Computed values

Formula  System  Theory  Remark  Result
α-cristobalite SiO2(101) with 4.9 single silanols per nm²  band of the O-H stretch of OH bonded to Ge (one mode per cell) at the reacting site before the step Ge-O-H* + HfCl4 → Ge-O-HfCl3* + HCl (earlier: GeCl4 binds at O-H and loses Cl as HCl, then H2O replaces the grafted group's Cl with OH, releasing HCl (three times)), 1.6 nm² cell  r2SCAN+rVV10  -  ⟨d⟩ of the stretching bonds 0.963 Å; Cartesian IFC between the bonded atoms in the bond direction 49.7 eV/Å²
uncovered (0001) face of ruthenium  band of the C-H stretch of CH3 bonded to Si (the higher in wavenumber of 2 such; one mode per cell) at the reacting site after the step SiMe3* → SiMe2* + Me* (earlier: SiMe3(NMe2) dissociates at its bond to NMe2), cell covering 1.0 square nanometres  rev-vdW-DF2  the product may have lower forms  ⟨d⟩ of the stretching bonds 1.104 Å
(0001) face of beta-Si3N4 carrying 6.0 NH2 sites and 6.0 NH sites per nm²  band of the antisymmetric C-H stretch of CH2 bonded to C and Si (one mode per cell) at the reacting site after the step N-H* + Si(nPr)(OMe)3 → N-Si(nPr)(OMe)2* + MeOH, cell covering 1.5 square nanometres  PBEsol  the product may have lower forms  ⟨d⟩ of the stretching bonds 1.109 Å